{"formula": "As1 La1 Pd1 Rh1 Sb1", "sg": "P4/nmm, no. 129", "xc": "r²SCAN", "electronic density of states N(E_F) with SO coupling [per eV per atom]": 0.39}
{"formula": "Sn3 Sr2 Zn1", "sg": "P63/mmc, no. 194", "xc": "r²SCAN", "electronic density of states N(E_F) with SO coupling [per eV per atom]": 0.08}
{"formula": "Au1 Pd5 Sc2", "sg": "Pbam, no. 55", "xc": "r²SCAN", "electronic density of states N(E_F) with SO coupling [per eV per atom]": 0.22}
{"formula": "Au1 Pt1 V6", "sg": "Pm-3, no. 200", "xc": "r²SCAN", "electronic density of states N(E_F) with SO coupling [per eV per atom]": 0.86}
{"formula": "Li3Ce2PaS6", "sg": "C2/m", "xc": "r²SCAN", "electronic density of states N(E_F) with SO coupling [per eV per atom]": 0.54}
{"formula": "Am2Pd2Zn", "sg": "Immm", "xc": "r²SCAN", "electronic density of states N(E_F) with SO coupling [per eV per atom]": 1.08}
{"formula": "Fe1 Ir1 V6", "sg": "Amm2, no. 38", "xc": "r²SCAN", "electronic density of states N(E_F) with SO coupling [per eV per atom]": 0.60, "cohesive energy with SOC [eV atom⁻¹]": 5.12}
{"formula": "La2Pd4AuAl3", "sg": "P-4m2", "xc": "r²SCAN", "electronic density of states N(E_F) with SO coupling [per eV per atom]": 0.55}
{"formula": "Sn1 Y6 Zn5", "sg": "Immm, no. 71", "xc": "r²SCAN", "electronic density of states N(E_F) with SO coupling [per eV per atom]": 0.79}
{"formula": "LaErPdTe3", "sg": "P21/m", "xc": "r²SCAN+rVV10", "electronic density of states N(E_F) with SO coupling [per eV per atom]": 0.03}
{"formula": "Co1 Hf1", "sg": "Immm, no. 71", "xc": "r²SCAN", "electronic density of states N(E_F) with SO coupling [per eV per atom]": 0.53, "cohesive energy with SOC [eV atom⁻¹]": 5.64}
{"formula": "Co4 Mo1 Pt1", "sg": "F-43m, no. 216", "xc": "r²SCAN", "electronic density of states N(E_F) with SO coupling [per eV per atom]": 1.18}
{"formula": "As3 Au1 Hf1 La1", "sg": "P21/m, no. 11", "xc": "r²SCAN", "electronic density of states N(E_F) with SO coupling [per eV per atom]": 0.33}
{"formula": "Pd6Pt3Al", "sg": "P21/m", "xc": "r²SCAN", "electronic density of states N(E_F) with SO coupling [per eV per atom]": 1.00}
{"formula": "Li2 Se4 Ta1 V1", "sg": "P-6m2, no. 187", "xc": "r²SCAN", "electronic density of states N(E_F) with SO coupling [per eV per atom]": 0.14}
{"formula": "Au2 Pd2 Sn1", "sg": "Imma, no. 74", "xc": "r²SCAN", "electronic density of states N(E_F) with SO coupling [per eV per atom]": 0.42}